First-principles data

- Mo2N5Zr3 (R-3m, No. 166), (0001) biaxial strain, ε = -1%: PET-MAD-S 1.6 (machine-learned potential) E(ε) − E(0) 2.857 meV/atom, average in-plane stress (tensile positive) -4.043 GPa